Within DFT-r2SCAN, interstitial chlorine in C49 hafnium disilicide (remark: with the framework broken) is found to have a binding energy of one added Cl atom of -4.36 eV. Interstitial Cl in Ti4Ga2AlGe5 [I-4m2] was studied in DFT-r2SCAN (remark: with the framework broken), where its binding energy of one added Cl atom equals -2.57 eV. Interstitial chlorine in Ti3Cu2 [I4/mmm, tetragonal] was studied in DFT-r2SCAN, where its binding energy of one added Cl atom equals 0.95 eV, its volume that one added Cl atom takes up equals 18.8 Å³ and its change of the cell's net moment with one Cl atom added equals 0.97 μB. Within DFT-r2SCAN, interstitial Cl in TiNb3Sn2C2 [P3m1] (remark: with the framework broken) is found to have a binding energy of one added Cl atom of -3.50 eV. Interstitial chlorine in TaPd5Au2 [I4/mmm, tetragonal] was studied in DFT-r2SCAN, where its binding energy of one added Cl atom equals -2.87 eV, its volume that one added Cl atom takes up equals 27.5 Å³ and its change of the cell's net moment with one Cl atom added equals 0.00 μB. Interstitial chlorine in Ba5Co4MnO14 [P2_1, monoclinic] was studied in r2SCAN+U, where its binding energy of one added Cl atom equals -0.84 eV, its volume that one added Cl atom takes up equals 17.1 Å³ and its change of the cell's net moment with one Cl atom added equals -1 μB. Within DFT-r2SCAN, interstitial Cl in Ti5Ge4 [Pnma] is found to have a binding energy of one added Cl atom of -1.93 eV, a volume that one added Cl atom takes up of 21.3 Å³ and a change of the cell's net moment with one Cl atom added of 0.00 μB. Within DFT-r2SCAN, interstitial chlorine in L12 scandium trialuminide [Pm-3m, cubic] is found to have a binding energy of one added Cl atom of -3.33 eV, a volume that one added Cl atom takes up of 32.8 Å³ and a change of the cell's net moment with one Cl atom added of 0.00 μB. Interstitial chlorine in SrHgCd2 [Cmcm, orthorhombic] was studied in DFT-r2SCAN, where its binding energy of one added Cl atom equals 1.73 eV, its volume that one added Cl atom takes up equals 32.9 Å³ and its change of the cell's net moment with one Cl atom added equals 0.00 μB. Within DFT-r2SCAN, interstitial chlorine in NiCu15 [P-6m2, hexagonal] is found to have a binding energy of one added Cl atom of -3.49 eV, a volume that one added Cl atom takes up of 26.1 Å³ and a change of the cell's net moment with one Cl atom added of 0.00 μB. Interstitial chlorine in ordered Sn0.125Ge0.875 [P-43m, cubic] was studied in DFT-r2SCAN (remark: with the framework broken), where its binding energy of one added Cl atom equals -1.24 eV. Within DFT-r2SCAN, interstitial chlorine in Zn2Sn2As3N [C2, monoclinic] (remark: with the framework broken) is found to have a binding energy of one added Cl atom of -0.73 eV. Within DFT-r2SCAN, interstitial chlorine in TaGe [P2_13, cubic] is found to have a binding energy of one added Cl atom of -3.68 eV, a volume that one added Cl atom takes up of 22.4 Å³ and a change of the cell's net moment with one Cl atom added of 0.00 μB. Within DFT-r2SCAN, interstitial chlorine in Mo3Zn2N [P4_132, cubic] is found to have a binding energy of one added Cl atom of -4.96 eV, a volume that one added Cl atom takes up of 24.2 Å³ and a change of the cell's net moment with one Cl atom added of 0.00 μB.